First-principles data

1. TiN(100) (clean surface), surface Ti atom (bonded to 5 N, and to Br of the adsorbate; level with the adsorbate-free surface's top heavy atom) beside adsorbed atomic Br, adsorbate coverage of 0.86 per nm²: RPBE ΔSCF on r2SCAN+rVV10 geometries (remark: its lab check passed, but had no case like this) core-level Ti 2p3/2 binding-energy shift (relative to the substrate's own line) 0.36 eV